Crystal  Space group  Theory  Density of states within about 0.2 eV of the Fermi level [states/eV per atom]  Mean Fermi velocity [10⁵ m/s]  Drude plasma energy (mean over directions) [eV]  Resistivity times mean free path, ρλ (mean over directions) [10⁻¹⁶ Ω m²]
Heusler ZrCu2Al  Fm-3m  GGA-PBEsol  0.316  7.096  5.343  12.15